Simulation summary

NbMoN2 (P-3m1)
functional: PBEsol
formation enthalpy: -0.92 eV/atom

Nb1 Se4 W1 (No. 187)
functional: PBE+D3(BJ)
formation enthalpy: -0.70 eV/atom